[HSE06 on r²SCAN geometries] amorphous InZnO_x (In/Zn = 1/3), Zn atom (bonded to 5 O; 2.56 Å from the defect) at interstitial H (charge +1; as a hydroxyl; nearest metals Zn at 2.3 Å, Zn at 2.4 Å, Zn at 2.4 Å, Zn at 2.6 Å and Zn at 2.6 Å) (remark: such values missed their lab check; a learned potential made the glass; the sign means little, as η is near 1): quadrupole coupling C_Q of ⁶⁷Zn = 9.8 MHz
[r2SCAN meta-GGA] F_O in amorphous In-Ga-Zn-O (In:Ga:Zn = 3:1:2), total charge +1, fluoride configuration, F bonded 2.09 Å from one In and 2.37 Å from another (remark: a learned potential made the glass): highest harmonic wavenumber of the defect's atoms, with the host held = 417 cm-1, Bader charge of that F = -0.80 e
[ωB97M-V//ωB97X-D3(BJ)] gaseous Ga(SiH3), name: (silyl)gallium (remark: not checked against measurements): vertical ionization energy = 7.70 eV, adiabatic ionization energy = 7.39 eV, vertical electron affinity = 0.49 eV, adiabatic electron affinity = 0.58 eV, anion vertical detachment energy = 0.62 eV
[HSE06 + Boltzmann transport with a constant mean free path] C15 CaPt2 (space group Fd-3m), r2SCAN structure (remark: the same calculation in r2SCAN missed its lab check; the mean Hall coefficient's sign depends on the scattering that is assumed): ordinary weak-field Hall coefficient at 295 K (negative if electron-like) = -0.173 ×10⁻¹⁰ m³/C
[r²SCAN+rVV10] HfO₂:(La,Nb) in the polar Pca2₁ phase, on 6.25% and 6.25% of cation sites respectively, film orientation (001), biaxial strain +2%, alloy model: one Hf₂₈La₂Nb₂O₆₄ SQS, domain state: single, tensor axes: 1 = long axis, 3 = P direction from the fluorite reference (remark: not checked against measurements): piezoelectric constant d33,f of a clamped film (along its normal) = -7.09 pm/V
[LAK + defect scattering theory] RuSi (space group Pm-3m), O interstitial defect (remark: not checked against measurements; may not be converged with the cell's size): residual resistivity in the dilute limit = 13.3 μΩ cm per at.%
[HSE06 hybrid DFT] an O vacancy with added NH near the interface of amorphous Al2O3 on amorphous InGaZn4O7, 0.2 Å into the amorphous Al2O3 from interface 1 (remark: one site in one model; the passivant doesn't stay bonded at the defect): net spin moment (charge state +1) = 1 μB, largest Hirshfeld spin of one atom, on N (charge state +1) = 0.59 μB
[DD-RSH-CAM] paratellurite (TeO₂), N interstitial defect (remark: a lower state may be missing; the host's gap may be too wide; this method missed its lab check): transition level above valence band (+3/0) = 2.02 eV, transition level below conduction band (+3/0) = 2.91 eV
[rev-vdW-DF2] CHNH₂_ad → CHNH_ad + H_ad on δ-Ni₂Si (100) (Ni-terminated, axes b < a < c) (remark: this method missed its lab check): activation barrier from the adsorbed reactant = 0.85 eV
[ωB97M-V/C-PCM//B3LYP-D4] reaction of the OH⁻ ion with Si(GeH₃)(SiH₃)(OH)-H (a cluster model of SiGe) in water that breaks the Si-H bond, 1 M etchant, 3 more waters treated explicitly, associative channel (remark: this method missed its lab check; the change with temperature is unreliable): log10 of the Eyring rate per bond in s⁻¹ (80 °C, 1 mol/L of etchant) = 5.7
[transition-state theory on r²SCAN+rVV10] amorphous SiO2 with 4.1 Si-CH3 per nm², reaction Mo(CO)6 → MoC6O6(CH3)* (in which the surface's Si-C bond parts, with what it took from the surface in brackets), 1.45 nm² cell, gas at 10 Pa (remark: this method missed its lab check on sticking probabilities; may include the release of crowding strain; one patch of a glass that a learned potential made; the slab may have a lower form; with estimated vibrations): log10 of the net rate per site in s⁻¹, ignoring competing reactions (150 °C) = -35.3, log10 of the net rate per site in s⁻¹, ignoring competing reactions (250 °C) = -28.4, log10 of the net rate per site in s⁻¹, ignoring competing reactions (350 °C) = -23.7, log10 of the net rate per site in s⁻¹, ignoring competing reactions (450 °C) = -20.2
[binary-encounter-Bethe (BEB) theory on Hartree-Fock orbitals with an ωB97M-V threshold] gaseous Se(NMe2)2, name: bis(dimethylamido)selenium (remark: not checked against measurements): total electron-impact ionization cross section at 10 eV = 0.649 Å², total electron-impact ionization cross section at 12 eV = 1.58 Å², total electron-impact ionization cross section at 15 eV = 3.30 Å², total electron-impact ionization cross section at 20 eV = 7.29 Å², total electron-impact ionization cross section at 30 eV = 13.3 Å², total electron-impact ionization cross section at 50 eV = 18.4 Å²
[scalar-relativistic r²SCAN] an isolated pair of neutral O and Co atoms, lowest electronic state found, relative to the separate atoms (remark: not checked against measurements; r2SCAN's free Co atom has a configuration that isn't the lowest in CCSD(T)): interaction energy (1.3 Å apart) = -1.510 eV, interaction energy (1.4 Å apart) = -3.441 eV
[ωB97M-V/SMD//B3LYP-D4] Ti–O bond-breaking reaction of Ti(OH)₃-OTi(OH)₃ (TiO₂ cluster model) in water with NH₂OH as the O-nucleophile, 3 more waters included explicitly, 1 mol dm⁻³ etchant, proceeds directly with no adduct (remark: this method missed its lab check; in ωB97M-V/SMD it lies below a neighboring minimum, so is no barrier from that side; includes the metal's uptake of water; the metal may hold too few waters; forms with a further bridge, which can be much lower, were left out): Gibbs energy of the transition state relative to the separated reactants (Ti-O forms and Ti-O breaks, 25 °C) = 26.6 kJ/mol
[RPBE//rev-vdW-DF2] NH_ads on tungsten (110) (remark: the same calculation in rev-vdW-DF2 missed its lab check): formation energy (against NH3(g) and H2(g)) = -1.11 eV
[DD-PBE0] amorphous indium gallium zinc oxide (In:Ga:Zn = 4:1:1 in atomic ratio) with interstitial oxygen, at a site where it rests at charge 0 as a peroxide ion, with O bonded to Zn at 2.08 Å, In at 2.16 Å, and O bonded to In at 2.18 Å, In at 2.31 Å, Zn at 2.36 Å, Fermi level at the conduction band minimum, against ½O2 (remark: a learned potential made the glass; not checked against measurements, and a related check on crystals missed; one site in one model): formation energy (charge 0) = 0.63 eV, formation energy (charge -2) = -0.99 eV
[PBEsol ΔSCF on r²SCAN+rVV10 geometries] bare, distorted (100) surface of cubic TaN, O atom (bonded to H and C, and to Ta of the surface) of intact adsorbed acetic acid, at a coverage of 0.65/nm² (remark: not checked against measurements; the thin slab distorts; the surface is metastable, as it has a lower form; the slab is probably too thin, so it may be 0.4 eV off; at best metastable, as a reacted form is lower): core-level O 1s binding-energy shift (relative to O bonded to H and C in gaseous AcOH, after adding the adsorbate-free surface's work function) = -3.07 eV
[scalar-relativistic MP2] isolated Br⁰–Tc⁰ atom pair, lowest potential curve found, separated-atom asymptote set to zero (remark: not checked against measurements): interaction energy (1.6 Å apart) = 9.932 eV, interaction energy (1.8 Å apart) = 1.531 eV, interaction energy (2 Å apart) = -1.724 eV
[rev-vdW-DF2] reaction Co(iPr-dad)* → Co(CH3CH(CH3)NCHCHNC(CH3)CH3)* + H* on Al/Co-terminated CoAl(110), iPr-dad: 1,4-diisopropyl-1,4-diazabutadiene: C-H distance in the transition state (breaking bond) = 1.57 Å, magnitude of the transition state's imaginary frequency (rigid slab) = 470 cm-1, net Bader charge on the adsorbate in the transition state = -1.10 e, zero-point correction to the forward barrier = -0.10 eV
[scalar-relativistic r²SCAN] isolated N⁰–Xe⁰ atom pair, lowest-energy spin-unrestricted solution found: expectation value of S² (1.1 Å apart) = 0.75, expectation value of S² (1.2 Å apart) = 0.75, expectation value of S² (1.3 Å apart) = 0.76, expectation value of S² (1.4 Å apart) = 0.76, expectation value of S² (1.5 Å apart) = 0.76, expectation value of S² (1.6 Å apart) = 0.76
[transition-state theory on rev-vdW-DF2//r²SCAN+rVV10] a-HfO₂ (6.7 OH/nm²), reaction [C4H10O3P]H* + HfCl4 → [C4H10O3P]HfCl3* + HCl at a full inhibitor layer of butylphosphonic acid (bound by BuPO3H2 + OH* → PC4H10O3* + H2O; 3.3 per nm²), in-plane cell area 1.19 nm², pressure of the gas 10 Pa (remark: not checked against measurements; an unconfirmed saddle; one patch of a glass that a learned potential made; the separated products may be too high; with estimated vibrations): log10 of the net rate per site in s⁻¹, ignoring competing reactions (150 °C) = 4.1, log10 of the net rate per site in s⁻¹, ignoring competing reactions (250 °C) = 3.6, log10 of the net rate per site in s⁻¹, ignoring competing reactions (350 °C) = 3.0
[transition-state theory on ωB97M-V//r²SCAN+rVV10] amorphous Si3N4 with 4.3 NH2 and 4.3 NH per nm², tricarbonyl(trimethylenemethane)ruthenium adsorbed on a full inhibitor layer of CF3COOH (bound by CF3COOH + NH2* → C2O2F3* + NH3; 3.4 per nm²), 1.16 nm² cell, gas at 10 Pa (remark: not checked against measurements; one patch of a glass that a learned potential made; the slab has a lower form; with estimated vibrations): log10 of the equilibrium fractional coverage by the intact molecule, ignoring reactions (250 °C) = -8.8
[HSE06 (partly with r²SCAN force constants) + T-matrix and Boltzmann transport] ZnInGaO4 (space group R3m), P on O's site, ordered model, (3 Ga + 1 Zn)-coordinated O site, charge +1, P relaxed off the site, no free-carrier scattering, averaged over directions (remark: the same calculation in r2SCAN missed its lab check on dopants that give free carriers; the defect's scattering is probably a little low; the real, disordered material conducts heat much less well): threshold defect concentration (lowering the lattice thermal conductivity at 300 K by 10%) = 2.3e+19 cm⁻³, threshold defect concentration (lowering the lattice thermal conductivity at 300 K by 50%) = 4.4e+20 cm⁻³
[harmonic transition-state theory on r²SCAN+rVV10//rev-vdW-DF2] loss of one O atom from adsorbed HCO to the surface, forming CH* and O*, on Si-terminated CoSi₂(111) (remark: the same calculation in rev-vdW-DF2 missed its lab check on barriers): log10 of the forward rate constant in s⁻¹ (200 °C) = 1.6, log10 of the forward rate constant in s⁻¹ (300 °C) = 3.6, log10 of the forward rate constant in s⁻¹ (400 °C) = 5.0, log10 of the backward rate constant in s⁻¹ (300 °C, per site at unit coverages) = 6.0